First-principles data

A surface Ti atom (bonded to 10 Si, and to Ru of the adsorbate; 2.1 Å below the adsorbate-free surface's top heavy atom) beside reacted RuO4 (split into O3Ru (on Si and Ti) and O (on Si and Ti)) on bare C54-phase TiSi2(001) (coverage 0.64 per nm²) was studied in RPBE ΔSCF on r2SCAN+rVV10 geometries (remark: its lab check passed, but had no case like this; the thin slab distorts; the surface is metastable, as it has a lower form; other products may be lower), where its core-level Ti 2p3/2 binding-energy shift (relative to the substrate's own line) equals 0.32 eV.
A surface Ti atom (bonded to 5 N, and to N of the adsorbate; level with the adsorbate-free surface's top heavy atom; one of 3 alike) beside intact adsorbed Ta(NMe2)5 on clean TiN(100) slab (coverage 0.86 per nm²) was studied in PBEsol ΔSCF on r2SCAN+rVV10 geometries (remark: its lab check passed, but had no case like this), where its core-level Ti 2p3/2 binding-energy shift (relative to the substrate's own line) equals 0.14 eV.
A surface Ti atom (bonded to 5 O, and to O of the adsorbate; 0.7 Å below the adsorbate-free surface's top heavy atom) beside intact adsorbed MeOH on bare anatase TiO2(101) (coverage 0.86 per nm²) was studied in HSE06 ΔSCF on r2SCAN+rVV10 geometries (remark: less sure for a transition metal in a compound), where its core-level Ti 2p3/2 binding-energy shift (relative to the substrate's own line) equals 0.02 eV.